compound; system; functional; remark; result
bare amorphous Al2O3; "surface Al atom (bonded to 3 O, and to O of the adsorbate; 0.1 Å below the adsorbate-free surface's top heavy atom) beside intact adsorbed acetylacetone (enol), coverage 0.90 per nm²"; PBEsol ΔSCF on r2SCAN+rVV10 geometries; "one small patch, and a learned potential made the glass; its calibration, in a metal, may not carry over; at best metastable, as a reacted form is lower"; E_B(Al 2p3/2) (adsorbate-free surface E_vac = 0, calibrated to one experimental line) 79.40 eV
clean AlN(10-10); "surface Al atom (bonded to 3 N, and to Co of the adsorbate; 0.1 Å above the adsorbate-free surface's top heavy atom) beside reacted dicobalt hexacarbonyl tert-butylacetylene (rearranged), adsorbed at a surface density of 0.59 × 10¹⁴ per cm²"; HSE06 ΔSCF on r2SCAN+rVV10 geometries; "its lab check passed, but had no case like this; its calibration, in a metal, may not carry over; other products may be lower"; E_B(Al 2p3/2) (adsorbate-free surface E_vac = 0, calibrated to one experimental line) 78.53 eV
bare Al(111); "surface Al atom (bonded to 9 Al, and to Co of the adsorbate; 0.2 Å above the adsorbate-free surface's top heavy atom; one of 3 alike) beside the adsorbed product of the step CoCp(CO)2 → Co(C5H5)(CO)* + CO*, coverage 0.91 per nm²"; r2SCAN ΔSCF on r2SCAN+rVV10 geometries; "its lab check passed, but had no case like this; the product may have lower forms"; "E_B(Al 2p3/2) (E_F = 0, calibrated to one experimental line) 72.80 eV; Al 2p3/2 chemical shift referenced to the substrate's own Al 2p3/2 line 0.14 eV; initial-state Al 2p3/2 chemical shift referenced to the substrate signal 0.17 eV; final-state contribution to the Al 2p3/2 core-level shift relative to the substrate peak -0.03 eV"